{"formula": "m-hafnium dioxide", "case": "point defect Feᵢ, charge +1, spin 3/2, about Ci symmetry, nucleus: Hf with 7 O at 2.08 to 2.26 Å and 1 Fe at 2.48 Å, 2.48 Å from the atom with the most spin, mean of 2 alike", "xc": "HSE06", "remark": "hardly checked against measurements for such a metal; the isotropic part lacks core polarization", "¹⁷⁷Hf isotropic hyperfine parameter a_iso [MHz]": -6.12, "¹⁷⁷Hf dipolar HFC A_dip (A∥ = A_iso + 2A_dip) [MHz]": -0.53}
{"formula": "monoclinic HfZrO₄ (hafnium zirconate)", "sg": "No. 7", "case": "point defect V_Zr, polar orthorhombic phase, Hf and Zr in alternate (001) planes, charge -1, spin 1/2, about C1 symmetry, nucleus: Hf with 7 O at 2.02 to 2.39 Å, 2.39 Å from the atom with the most spin", "xc": "PBEsol on HSE06 geometries", "remark": "the state is in doubt; the isotropic part lacks core polarization", "¹⁷⁷Hf isotropic hyperfine parameter a_iso [MHz]": -4.03, "¹⁷⁷Hf dipolar HFC A_dip (A∥ = A_iso + 2A_dip) [MHz]": 1.34}